DFT results

crystal  symmetry  system  method  remark  result
LiSrSb  Pnma  p-type transport  r2SCAN with spin–orbit coupling  The undoped crystal's own electrons and holes change the coefficient by 10 μV/K or more up to 10¹⁸ per cm³ at 900 K, and the second set's often at heavier doping and lower temperature too. Those values hang on the gap, and on giving electrons and holes the same relaxation time. r2SCAN usually makes a gap too narrow. HSE06 gives these bands a gap of 1.01 eV  thermopower at 300 K for a doping level of 1e+18 cm⁻³ 348 uV/K; thermopower at 300 K for a doping level of 1e+19 cm⁻³ 170 uV/K; thermopower at 300 K for a doping level of 1e+20 cm⁻³ 71 uV/K
GeNb2O6  Cc  electrons in the conduction band  r2SCAN with spin–orbit coupling  -  thermopower at 900 K for a doping level of 1e+18 cm⁻³ -796 uV/K; thermopower at 900 K for a doping level of 1e+19 cm⁻³ -598 uV/K; thermopower at 900 K for a doping level of 1e+20 cm⁻³ -400 uV/K; thermopower at 900 K for a doping level of 1e+21 cm⁻³ -200 uV/K
Cu2CdSiSe2S2  C2  S 2p photoelectron line, reference: 2H-TaS2, in space group 194  r2SCAN meta-GGA  -  binding energy EB (E_VBM = 0) 162.34 eV; core-level binding energy shift 1.53 eV; initial-state CLS 0.93 eV; final-state contribution to the core-level shift 0.59 eV
zinc-blende ZnS  -  -  r2SCAN meta-GGA  signs depend on the cell's orientation  electronic contribution to the Pockels coefficient r41 -1.35 pm/V
Mg30ZnNiO32  P4/mmm  -  HSE06 hybrid DFT  -  high-frequency dielectric constant ε∞ 3.06; optical index n 1.75; optical birefringence 0.000; reflectance in the transparent region below the gap 0.074; αel 57.8 Å³ per formula unit
PtIn6Si2O9  Fm-3m  at 300 K  r2SCAN meta-GGA  -  median free path ℓ of the phonons that carry heat 27 nm; median group velocity of heat-carrying phonons 2.7 km/s; median lifetime of the phonons responsible for heat conduction 8.2 ps
monopotassium oxalate  P21/c  -  r2SCAN+rVV10  -  average on-site IFC (K) 44 N/m; average on-site IFC (H) 161 N/m; average on-site IFC (C) 880 N/m; average on-site IFC (O) 453 N/m
BaMn2O4(O2)2  Fddd  -  r2SCAN meta-GGA  -  rms displacement of Ba along the a axis at 298 K 0.093 angstrom; r.m.s. amplitude of vibration of barium parallel to the b axis at 298 K 0.102 angstrom; rms vibrational amplitude of barium in the c direction at 298 K 0.140 angstrom; rms displacement of Mn along the a axis at 298 K 0.064 angstrom; r.m.s. amplitude of vibration of manganese parallel to the b axis at 298 K 0.098 angstrom; rms vibrational amplitude of manganese in the c direction at 298 K 0.110 angstrom
Zn2Sn3O8  C2/m  -  r2SCAN meta-GGA  -  calculated minimum direct band gap with spin-orbit coupling 2.14 eV
GeS  P4/nmm  holes  HSE06 with spin–orbit coupling  -  thermopower at 300 K for a doping level of 1e+18 cm⁻³ 410 uV/K; thermopower at 300 K for a doping level of 1e+19 cm⁻³ 222 uV/K; thermopower at 300 K for a doping level of 1e+20 cm⁻³ 92 uV/K; thermopower at 300 K for a doping level of 1e+21 cm⁻³ 44 uV/K
AgCo(SeO4)2  C2/m  -  r2SCAN+U and HSE06  -  high-frequency dielectric constant ε∞ 4.41; ε_ion 4.06; optical index n 2.10; optical birefringence 0.325; reflectance in the transparent region below the gap 0.126; αel 20.2 Å³ per formula unit
tetragonal garnet calcium metagermanate  -  at 300 K  r2SCAN meta-GGA  -  phononic part of the thermal conductivity for heat flow along the crystallographic a axis 4.8 W m-1 K-1; b-axis lattice thermal conductivity 4.8 W m-1 K-1; κL along c 4.7 W m-1 K-1
ZnAl4O7  C2/c  electrons in the conduction band  r2SCAN with spin–orbit coupling  -  max. power factor/τ (T = 300 K) 2.7 ×10¹⁰ W/(m K² s); max. power factor/τ (T = 600 K) 7.5 ×10¹⁰ W/(m K² s); max. power factor/τ (T = 900 K) 14 ×10¹⁰ W/(m K² s)
MgGaAlTe2Se2  P1  -  r2SCAN+rVV10 and r2SCAN  -  maximum TSM electromechanical coupling k² 1.3 %; maximum effective transverse piezoelectric coefficient e31,f 0.16 C/m²; largest energy harvesting figure of merit e31,f²/ε 0.3 GPa
Cs3Tb2Br9  R-3c  -  r2SCAN+rVV10  -  root-mean-square displacement of Cs along one axis at 298 K 0.186 angstrom; root-mean-square displacement of Tb along one axis at 298 K 0.137 angstrom; root-mean-square displacement of Br along one axis at 298 K 0.174 angstrom
proustite silver orthothioarsenite  -  -  r2SCAN meta-GGA  -  As–S nearest-neighbor distance 2.28 angstrom; Ag–S nearest-neighbor distance 2.44 angstrom
InVO(PO4)  P-1  -  r2SCAN+U  -  root-mean-square displacement of In along one axis at 298 K 0.078 angstrom; root-mean-square displacement of V along one axis at 298 K 0.062 angstrom; root-mean-square displacement of P along one axis at 298 K 0.061 angstrom; root-mean-square displacement of O along one axis at 298 K 0.079 angstrom
CaZn(TeO3)2  C2/c  -  r2SCAN+rVV10  -  average on-site IFC (Ca) 124 N/m; average on-site IFC (Zn) 200 N/m; average on-site IFC (Te) 521 N/m; average on-site IFC (O) 218 N/m
CsGa3  I-4m2  at 600 K  r2SCAN meta-GGA  -  phononic part of the thermal conductivity for heat flow along the crystallographic a axis 0.80 W m-1 K-1; b-axis lattice thermal conductivity 0.80 W m-1 K-1; κL along c 0.87 W m-1 K-1
KGaH2  Cmcm  -  r2SCAN meta-GGA  -  highest polar LO phonon frequency 1653 cm^-1
BiInTe  Pnma  at 600 K  r2SCAN+rVV10  -  lattice component of thermal conductivity (κl) 1.1 W m-1 K-1; lattice thermal conductivity without isotope scattering 1.1 W m-1 K-1; lattice contribution to the thermal conductivity with 100 nm grains 0.83 W m-1 K-1; lattice thermal diffusivity (D_lat) 0.94 mm²/s; volumetric heat capacity at constant volume 1.19 MJ/(m³ K); Cv-weighted anharmonic phonon linewidth as % of frequency 2.7
NaAuSe2  P21/c  p-type transport  r2SCAN with spin–orbit coupling  The undoped crystal's own electrons and holes change the coefficient by 10 μV/K or more up to 10¹⁹ per cm³ at 900 K, and the second set's often at heavier doping and lower temperature too. Those values hang on the gap, and on giving electrons and holes the same relaxation time. r2SCAN usually makes a gap too narrow. HSE06 gives these bands a gap of 1.56 eV  thermopower at 300 K for a doping level of 1e+18 cm⁻³ 619 uV/K; thermopower at 300 K for a doping level of 1e+19 cm⁻³ 423 uV/K; thermopower at 300 K for a doping level of 1e+20 cm⁻³ 244 uV/K; thermopower at 300 K for a doping level of 1e+21 cm⁻³ 110 uV/K
CuNiV4O12  C2  -  r2SCAN+U and HSE06  -  C44 29.9 GPa; C55 34.9 GPa; C66 47.9 GPa; C15 -6.9 GPa; C25 -9.9 GPa; C35 -6.4 GPa
HfNiCuSi2  I-4m2  -  r2SCAN meta-GGA  -  resistivity temperature coefficient α at 300 K 0.38 % per K; specific electrical resistance at 77 K 1.6 μΩ·cm; resistivity of a 8 nm nanowire along the most favorable of the three axes at 300 K 29 μΩ·cm; current-weighted electron mean free path at 300 K 15 nm; τ_Drude (300 K) 21 fs; electronic contribution to the thermal conductivity at 300 K (Wiedemann–Franz law) 62 W m-1 K-1
AgNO3  R3m  electrons  r2SCAN with spin–orbit coupling  -  thermopower at 300 K for a doping level of 1e+18 cm⁻³ -514 uV/K; thermopower at 300 K for a doping level of 1e+19 cm⁻³ -318 uV/K; thermopower at 300 K for a doping level of 1e+20 cm⁻³ -141 uV/K; thermopower at 300 K for a doping level of 1e+21 cm⁻³ -41 uV/K
caesium permanganate  Pnma  -  r2SCAN meta-GGA  -  high-frequency dielectric constant ε∞ 2.74; ε_ion 2.97; optical index n 1.66; optical birefringence 0.016; reflectance in the transparent region below the gap 0.061; αel 10.1 Å³ per formula unit
antimony selenide iodide  Pnma  -  r2SCAN and r2SCAN+rVV10  -  high-frequency dielectric constant ε∞ 9.77; ε_ion 52.5; optical index n 3.13; optical birefringence 0.914; reflectance in the transparent region below the gap 0.265; αel 17.1 Å³ per formula unit
Ag2ZrTe3  C2/m  -  r2SCAN with spin–orbit coupling  The undoped crystal's own electrons and holes change the coefficient by 10 μV/K or more up to 10¹⁹ per cm³ at 600 K and up to 10²⁰ at 900 K, and the second set's often at heavier doping and lower temperature too. Those values hang on the gap, and on giving electrons and holes the same relaxation time. r2SCAN usually makes a gap too narrow. HSE06 gives these bands a gap of 0.77 eV  undoped thermopower S at 300 K with relaxation time inversely proportional to the DOS 620 uV/K; undoped thermopower S at 600 K with relaxation time inversely proportional to the DOS 208 uV/K; undoped thermopower S at 900 K with relaxation time inversely proportional to the DOS 84 uV/K
lithium barium orthophosphate  P31c  electrons in the conduction band  HSE06 with spin–orbit coupling  -  thermopower at 900 K for a doping level of 1e+18 cm⁻³ -562 uV/K; thermopower at 900 K for a doping level of 1e+19 cm⁻³ -365 uV/K; thermopower at 900 K for a doping level of 1e+20 cm⁻³ -179 uV/K
TlSe-type thallium monosulfide  -  p-type transport  HSE06 with spin–orbit coupling  -  max. power factor/τ (T = 300 K) 3.2 ×10¹⁰ W/(m K² s); max. power factor/τ (T = 600 K) 8.4 ×10¹⁰ W/(m K² s); max. power factor/τ (T = 900 K) 14 ×10¹⁰ W/(m K² s)
Fe3Si2O8  P21/c  at 600 K  r2SCAN+U  -  median free path ℓ of the phonons that carry heat 18 nm; median group velocity of heat-carrying phonons 3.7 km/s; median lifetime of the phonons responsible for heat conduction 4.4 ps
rhodium(III) fluoride  R-3c  electrons in the conduction band  HSE06 with spin–orbit coupling  -  thermopower at 600 K for a doping level of 1e+18 cm⁻³ -821 uV/K; thermopower at 600 K for a doping level of 1e+19 cm⁻³ -623 uV/K; thermopower at 600 K for a doping level of 1e+20 cm⁻³ -425 uV/K; thermopower at 600 K for a doping level of 1e+21 cm⁻³ -231 uV/K